orthorhombic F3Y
functional: r2SCAN meta-GGA
a-axis lattice thermal conductivity at 300 K (r2SCAN, phonon BTE): 4.99 W/(m K)
lattice thermal conductivity along the b axis at 300 K (BTE, r2SCAN): 4.96 W/(m K)
lattice thermal conductivity κL in the c direction at 300 K from the phonon BTE with the r2SCAN functional: 3.18 W/(m K)
phonon mean free path at 50% cumulative lattice thermal conductivity at 300 K (BTE, r2SCAN): 11.5 nm
isotope-pure κph at T = 300 K, averaged over directions (BTE, r2SCAN): 4.38 W/(m K)
four-phonon scattering rate of heat-carrying phonons normalized to their total rate at 300 K (Boltzmann equation, r2SCAN functional): 6.0 %

S2Si (space group P21/c, No. 14)
functional: r2SCAN+rVV10
a-axis lattice thermal conductivity at 300 K (r2SCAN, phonon BTE): 1.55 W/(m K)
lattice thermal conductivity along the b axis at 300 K (BTE, r2SCAN): 4.86 W/(m K)
lattice thermal conductivity κL in the c direction at 300 K from the phonon BTE with the r2SCAN functional: 8.10 W/(m K)
phonon mean free path at 50% cumulative lattice thermal conductivity at 300 K (BTE, r2SCAN): 22.2 nm
isotope-pure κph at T = 300 K, averaged over directions (BTE, r2SCAN): 4.81 W/(m K)
four-phonon scattering rate of heat-carrying phonons normalized to their total rate at 300 K (Boltzmann equation, r2SCAN functional): 9.9 %

Be2CuGaS4 (space group I-42m, No. 121)
functional: r2SCAN meta-GGA
a-axis lattice thermal conductivity at 300 K (r2SCAN, phonon BTE): 21.41 W/(m K)
lattice thermal conductivity along the b axis at 300 K (BTE, r2SCAN): 21.41 W/(m K)
lattice thermal conductivity κL in the c direction at 300 K from the phonon BTE with the r2SCAN functional: 17.47 W/(m K)
phonon mean free path at 50% cumulative lattice thermal conductivity at 300 K (BTE, r2SCAN): 178.7 nm
isotope-pure κph at T = 300 K, averaged over directions (BTE, r2SCAN): 20.55 W/(m K)
four-phonon scattering rate of heat-carrying phonons normalized to their total rate at 300 K (Boltzmann equation, r2SCAN functional): 10.3 %

Ga2H2La (space group P-3m1, No. 164)
functional: r2SCAN meta-GGA
remark: without scattering by electrons; metallic, and in good metals electrons carry most of the heat; the lattice part leaves out scattering by electrons, so may be too high
a-axis lattice thermal conductivity at 300 K (r2SCAN, phonon BTE): 6.71 W/(m K)
lattice thermal conductivity along the b axis at 300 K (BTE, r2SCAN): 6.71 W/(m K)
lattice thermal conductivity κL in the c direction at 300 K from the phonon BTE with the r2SCAN functional: 3.88 W/(m K)
isotope-pure κph at T = 300 K, averaged over directions (BTE, r2SCAN): 5.83 W/(m K)
lattice thermal conductivity along the most conductive direction at 300 K (BTE, r2SCAN): 6.71 W/(m K)

In3N4Y (space group Cm, No. 8)
functional: r2SCAN meta-GGA
a-axis lattice thermal conductivity at 300 K (r2SCAN, phonon BTE): 43.32 W/(m K)
lattice thermal conductivity along the b axis at 300 K (BTE, r2SCAN): 52.46 W/(m K)
lattice thermal conductivity κL in the c direction at 300 K from the phonon BTE with the r2SCAN functional: 38.68 W/(m K)
phonon mean free path at 50% cumulative lattice thermal conductivity at 300 K (BTE, r2SCAN): 99.5 nm
isotope-pure κph at T = 300 K, averaged over directions (BTE, r2SCAN): 44.64 W/(m K)
four-phonon scattering rate of heat-carrying phonons normalized to their total rate at 300 K (Boltzmann equation, r2SCAN functional): 6.0 %

Al2SSi (space group I-42d, No. 122)
functional: r2SCAN meta-GGA
a-axis lattice thermal conductivity at 300 K (r2SCAN, phonon BTE): 24.13 W/(m K)
lattice thermal conductivity along the b axis at 300 K (BTE, r2SCAN): 24.13 W/(m K)
lattice thermal conductivity κL in the c direction at 300 K from the phonon BTE with the r2SCAN functional: 23.68 W/(m K)
phonon mean free path at 50% cumulative lattice thermal conductivity at 300 K (BTE, r2SCAN): 110.3 nm
isotope-pure κph at T = 300 K, averaged over directions (BTE, r2SCAN): 24.15 W/(m K)
four-phonon scattering rate of heat-carrying phonons normalized to their total rate at 300 K (Boltzmann equation, r2SCAN functional): 7.8 %

AuCdCuSiTe4 (space group I-4, No. 82)
functional: r2SCAN+rVV10
a-axis lattice thermal conductivity at 300 K (r2SCAN, phonon BTE): 0.56 W/(m K)
lattice thermal conductivity along the b axis at 300 K (BTE, r2SCAN): 0.56 W/(m K)
lattice thermal conductivity κL in the c direction at 300 K from the phonon BTE with the r2SCAN functional: 0.40 W/(m K)
phonon mean free path at 50% cumulative lattice thermal conductivity at 300 K (BTE, r2SCAN): 5.1 nm
isotope-pure κph at T = 300 K, averaged over directions (BTE, r2SCAN): 0.52 W/(m K)
four-phonon scattering rate of heat-carrying phonons normalized to their total rate at 300 K (Boltzmann equation, r2SCAN functional): 27.6 %

AlAs3In2 (space group I-4m2, No. 119)
functional: r2SCAN+rVV10
a-axis lattice thermal conductivity at 300 K (r2SCAN, phonon BTE): 20.22 W/(m K)
lattice thermal conductivity along the b axis at 300 K (BTE, r2SCAN): 20.22 W/(m K)
lattice thermal conductivity κL in the c direction at 300 K from the phonon BTE with the r2SCAN functional: 12.76 W/(m K)
phonon mean free path at 50% cumulative lattice thermal conductivity at 300 K (BTE, r2SCAN): 268.3 nm
isotope-pure κph at T = 300 K, averaged over directions (BTE, r2SCAN): 17.76 W/(m K)
four-phonon scattering rate of heat-carrying phonons normalized to their total rate at 300 K (Boltzmann equation, r2SCAN functional): 15.2 %